{"compound": "gaseous AsMe2(hmds)", "system": "hmds: bis(trimethylsilyl)amido", "method": "PBE0-D3(BJ)", "As-C distance (centre to ligand) [Å]": 1.961, "As-N distance (centre to ligand) [Å]": 1.877, "intrinsic atomic orbital charge on the central As [e]": 0.70, "Bader charge on the central As [e]": 1.11}
{"compound": "gaseous AsMe2(SiMe3)", "method": "PBE0-D3(BJ)", "As-C distance (centre to ligand) [Å]": 1.974, "As-Si distance (centre to ligand) [Å]": 2.368, "intrinsic atomic orbital charge on the central As [e]": 0.23, "Bader charge on the central As [e]": 0.10}